[r²SCAN] zinc mercury tungsten oxide (Zn3HgW2O8) (space group P1): largest Hg–ligand distance in the first coordination shell = 2.431 Å
[r2SCAN+D3(BJ)] HgSbP (space group Cm), under uniaxial strain of +1.6% in the [010] direction: largest Hg–ligand distance in the first coordination shell = 3.753 Å, mean ε_trans = -0.987 %